DFT results

t-Hf0.5Zr0.5O2:Sc (P42/nmc) with 12.5% Sc on the cation sublattice and 3.12% charge-compensating V_O on the O sublattice, clamped to the polar phase's (111) plane at -2% biaxial strain, in its own lowest orientation, one quasi-random Hf14Zr14Sc4O62 cell / DFT-PBEsol (remark: the same calculation in r2SCAN+rVV10 missed its lab check) / average low-frequency dielectric constant at constant strain 37.3 / zero-frequency out-of-plane permittivity, strain-clamped, with the fourfold axis roughly 55° from the film normal 44.0 / minimum principal static dielectric constant (clamped, constant strain) 21.9 / intermediate principal component of the static permittivity tensor (clamped) 33.6 / largest principal static dielectric constant at fixed strain 56.4
the gas-phase dissociative ionization e⁻ + AlH2Br → AlHBr + H⁺ + 2 e⁻ / CCSD(T)//ωB97X-D3(BJ) (remark: not checked against measurements) / thermodynamic threshold energy at 0 K 17.15 eV
gas-phase reaction Al(NMe2)2(OH) → Al(NMe2)(OH) + NMe2 / PBE0-D3(BJ) / d_reactant(Al-N), leaving ligand 1.774 Å / Wiberg-Mayer bond order to the leaving group (total) 0.84 / relaxed force constant of the bond that breaks 380 N/m / Bader charge of the leaving ligand in the reactant -0.81 e / unrelaxed electronic dissociation energy 372 kJ/mol
amorphous InGaZnO_x (In/Ga/Zn molar ratio 3/1/2), In atom (bonded to 5 O; to 6 O without the defect; 2.35 Å from the defect) at an O vacancy (charge +2; the missing O was bonded to 3 In and 1 Zn; nearest metals In at 2.4 Å, In at 2.4 Å, In at 2.4 Å, Zn at 2.9 Å and In at 3.2 Å) / HSE06 on r2SCAN geometries (remark: such values missed their lab check, which had only other elements; a learned potential made the glass) / ¹¹⁵In NMR quadrupolar coupling parameter C_Q -268 MHz
clean W(110) surface, full inhibitor layer of 3-hexyne (bound by hexyne → C6H9* + ½ H2), 1.48 nm² cell, 3.4 molecules per nm² / r2SCAN+rVV10 (remark: this method missed its lab check on layers' densities and losses) / total reaction energy of the layer divided by its number of molecules -3.79 eV / reaction energy for re-adsorption of the most weakly bound molecule -2.96 eV
gas-phase reaction Sc(N(CH3)2)3 → ScH(N(CH3)2)2 + CH3NCH2 / r2SCAN-D4//PBE0-D3(BJ) (remark: the same calculation in ωB97M-V missed its lab check on main-group barriers; the saddle lies below the separated products) / single-step activation enthalpy at 298 K 106.3 kJ/mol
gaseous neopentane, C atom (bonded to 3 H and C; one of 4 alike), isolated molecule / HSE06 ΔSCF on r2SCAN+rVV10 geometries / C 1s BE (vs. E_vac, one-point calibration to experiment) 290.29 eV / ΔBE(C 1s) vs. gas-phase CH4 (reference C bonded to 4 H) -0.55 eV
gas-phase electron-impact dissociative ionization CH2CN + e⁻ → H⁺ + CHCN + 2e⁻, parent molecule: cyanomethyl radical / r2SCAN-D4//ωB97X-D3(BJ) (remark: not checked against measurements) / thermodynamic threshold energy at 0 K 17.81 eV
Cu in place of one Al atom in the top plane of the Al-terminated RuAl(100) surface / rev-vdW-DF2 (remark: this method missed its lab check on pure metals) / substitutional formation energy E_form (Cu supplied by solid copper, Al removed to solid aluminum) 1.37 eV / solute segregation energy (zero at the corresponding site 5.8 Å deep, negative where this site is more stable) -0.94 eV
amorphous InGaZnO_x (In/Ga/Zn molar ratio 5/1/3), O atom (bonded to 1 In and 3 Zn at 1.98 to 2.16 Å), defect-free, quenched sample 1 / r2SCAN with semicore states (remark: such values missed their lab check; a learned potential made the glass; the sign means little, as η is near 1) / oxygen-17 quadrupolar coupling C_Q 1.78 MHz
bare Ge(001)-2×1 surface, reaction Si (adatom) + Ge (top layer) → Si (top layer) + Ge (adatom) (incorporation of an adatom), 2.56 nm² cell / RPBE//r2SCAN+rVV10 (remark: not checked against measurements) / reaction energy for incorporation (negative = exothermic) -0.30 eV
the transition state of the gas-phase oxygen transfer Ru(PhEt) + N2O → RuO(PhEt) + N2, triplet path, step 1 of 2; PhEt: ethylbenzene / ωB97X-D3(BJ) / imag. freq. (abs. value) 67 1/cm / length of the extra ruthenium-nitrogen bond connecting the two reaction partners 2.05 Å / bond order (Mayer) of the additional Ru···N bonding interaction between the reactants 0.56 / overall charge on the first reactant's atoms by Hirshfeld (stockholder) partitioning 0.45 e / integrated spin density on the atoms of reactant 1 1.11